Compound	Space group	Case	Theory	Remark	Result
excess carbon atom in a-Ta36Si14N50	-	mean over cells, without zero-point energy	RPBE on rescaled r2SCAN geometries	not checked against measurements; for H in metallic glasses such barriers are mostly above the measured ones; a learned potential made the glass	activation energy of permeation (per atom, from diamond) 2.82 eV
the aqueous cleavage of the Si-N bond of Si(NH2)(OH)2-N(SiH3)2 (a cluster model of silicon nitride) by HF	-	3 further explicit waters, etchant at 1 mol/L, associative path	PBE0-D3(BJ)/SMD//B3LYP-D4	this method missed its lab check	free energy of the pre-reaction complex with respect to the isolated reactants at 25 °C -7.7 kJ mol⁻¹; Gibbs free energy of the first transition state (Si-F bond formation) relative to the separated reactants at 25 °C 24.5 kJ mol⁻¹; Gibbs energy change from the separated reactants to the first intermediate (adduct) at 25 °C -28.9 kJ mol⁻¹; Gibbs free energy of the second intermediate (adduct) relative to the separated reactants at 25 °C 39.5 kJ mol⁻¹; free energy of adduct intermediate IM3 with respect to the isolated reactants at 25 °C 24.5 kJ mol⁻¹; ΔG_TS4 relative to the sum of the isolated reactants (Si-N scission, T = 25 °C) 24.4 kJ mol⁻¹
aqueous cleavage of the Si-O bond of Si(OH)3-OPO(OH)2 (a cluster model of phosphosilicate glass) by HF with H3O⁺	-	3 further explicit waters, etchant at 1 mol/L, its parts already together, associative path	ωB97M-V/SMD//B3LYP-D4	this method missed its lab check; the change with temperature is unreliable	largest free energy barrier at 80 °C measured from the reactants or any preceding minimum 43.9 kJ mol⁻¹; log₁₀(k_TST/s⁻¹) per bond (80 °C, [preassociated etchant] = 1 M) 6.4
reaction C2F5(g) + e⁻ → C2F4(g) + F⁻(g)	-	parent molecule: pentafluoroethyl radical	CCSD(T)//ωB97X-D3(BJ)	not checked against measurements	thermochemical onset at 0 K -0.24 eV
polar orthorhombic (Pca21) Hf0.5Zr0.5O2 with Sr on 3.12% of the cation sites and compensating vacancies on 1.56% of the O sites	-	(111) film at 0% biaxial strain, one quasi-random Zr16Hf15SrO63 cell	GGA-PBEsol	not checked against measurements	orientationally averaged static dielectric constant, clamped cell 24.5; static relative permittivity εr along the film normal at constant strain 24.8; ε∞ (mean) 5.27; εaa(0) at fixed strain, a being the long axis 21.5; constant-strain static dielectric constant, b-axis component 26.2; εc at fixed strain (static, polar axis) 25.7
TaSi2	P6222	Au diffusing by the vacancy mechanism, on Si's site, paired with a vacancy of Si, rich limits set by the pure elements or spontaneous vacancies, ignoring other compounds	r²SCAN	this method missed its lab check; diffusion in real samples may be far faster	activation energy for diffusion including vacancy formation in the tantalum-rich limit 2.15 eV; activation energy for diffusion including vacancy formation in the silicon-rich limit 2.84 eV
one Fe atom on free-standing monolayer 1H-MoSe2 with two Se vacancies, one in each face and as close as they can be	-	where it lands	r2SCAN+rVV10	this method missed its lab check	normal distance to the central plane of the 2D layer 1.76 angstrom
a-In-Ga-O (cation ratio In:Ga = 3:1)	-	O atom (neighbours Ga at 1.81 Å (which has 4 O), In at 2.12 Å (5 O), In at 2.16 Å (5 O); 3.39 Å from the defect) at an O vacancy (charge 0; the missing O was bonded to 4 In; nearest metals In at 1.9 Å, In at 2.1 Å, In at 2.3 Å, In at 3.0 Å and Ga at 3.2 Å), 1 eV broadening, energy scale calibrated to ZnO's measured peak	LAK with a full core hole on r2SCAN geometries	such values missed their lab check; a learned potential made the glass; it may ionize in a larger cell	onset energy of the oxygen K-edge NEXAFS spectrum at the 0.25 Mb level 531.84 eV; absorption-weighted mean photon energy ⟨E⟩ at the O K edge from 528 to 548 eV 538.52 eV; O K-edge XANES peak energy (peak 1 of 2) 534.4 eV; O K-edge photoabsorption peak location (no. 2 of 2) 536.4 eV
gaseous AlMe2(OtBu)	-	name: (tert-butoxo)dimethylaluminium	PBE0-D3(BJ)//ωB97X-D3(BJ)	not checked against measurements	VIE 9.08 eV; adiabatic ionization energy 8.71 eV
bulk copper	Fm-3m	etch reaction Cu(s) + 2 HCl(g) + NH3(g) → CuCl2(NH3)(g) + H2(g)	RPBE//r2SCAN+rVV10	only r2SCAN+rVV10 has a lab check's verdict	energy of the overall reaction per atom removed 0.14 eV
alpha-Al2O3	R-3c	Cl on O's site next to a vacancy of O, in the lowest form on its migration path	r²SCAN	a rival form or path lies close; a doubtful electronic state; not checked against measurements	P_min (q = +1, EF at VBM), lowest principal value of the elastic dipole tensor Pij (P > 0 for expansion) 8.5 eV; elastic dipole P_mid (intermediate eigenvalue, positive for outward expansion of the crystal), charge +1, EF = VBM 12.1 eV; highest elastic dipole principal value for the defect with charge +1, Fermi level at the top of the valence band (expansion positive) 26.2 eV
F–Hg pair (neutral atoms, isolated)	-	lowest electronic state found, classical scattering by the repulsive part of the potential, by centre-of-mass energy	scalar-relativistic Hartree-Fock	not checked against measurements	σMT(E = 100 eV) 3.41 Å²; σMT(E = 300 eV) 2.06 Å²; σMT(E = 1000 eV) 1.06 Å²; σMT(E = 3000 eV) 0.519 Å²
an O vacancy in amorphous In-Zn oxide (In:Zn = 2:1)	-	168-atom sample no. 6	r2SCAN + transition-state theory	a learned potential made the glass; not checked against measurements	activation energy of the defect diffusion coefficient, charge +2, 100–400 °C 0.92 eV; log10 D0 (cm²/s), q = +2, 100–400 °C -1.1
AlMe3 adsorbed on hydroxylated monoclinic HfO2(-111), with 2.3 terminal OH and 2.3 bridging OH per nm²	-	coverage 0.76 per nm², intact	HSE06-D3//r2SCAN+rVV10	not checked against measurements; counts from the monomer, though the vapour can be largely dimers	E_slab+ads − E_slab − E_ads,free -2.23 eV
a-HfO2 between two Ti3AlC(001) contacts	-	Al atom (bonded to 1 O at 2.01 Å and 8 Ti at 2.74 to 3.12 Å; in the electrode's outer plane) in a stack	r²SCAN	one small model of the interface; the stack's own moments are left out	Bader partial charge q of aluminum (ground state) -0.55 e
solid C3H9Cl3N2Si (SMILES CN(C)N(C)[Si](Cl)(Cl)Cl)	-	molecular crystal, space group P21/c, 4 formula units per primitive cell	r2SCAN+rVV10//rev-vdW-DF2	the same calculation in rev-vdW-DF2 missed its lab check on differences between like compounds	static sublimation energy without vibrational contributions 82.9 kJ mol⁻¹; subl. enthalpy (298 K) 77.8 kJ mol⁻¹